Compound & Symmetry & System & Method & Remark & Result \\
\hline
ordered Si0.5Ge0.5 & F-43m & calcium diffusing interstitially, ordered zinc-blende, charge state +2 & HSE & - & migration barrier (in all three dimensions) 1.57 eV \\
SiC & - & Ta migration by the interstitial mechanism, 4H, charge 0, unpaired electrons: 1 & HSE & this method missed its lab check & migration barrier (within the (0 0 1) plane) 1.96 eV \\
MoS2 & - & carbon diffusing interstitially, bulk 2H, charge state 0 & CCSD(T) embedded in RPA+ & The program warned of gap_may_close; The region's orbitals weren't clearly set apart from the rest in both structures, so the two regions may not be alike; The program warned of embedding_orbital_count_uncertain and gap_may_close; this method missed its lab check & migration barrier (within the (0 0 1) plane) 2.03 eV \\
KF & - & K migration by the vacancy mechanism, rock-salt, charge -1 & r²SCAN & - & migration barrier (one hop, over the shortest distance, 3.76 Å) 0.71 eV \\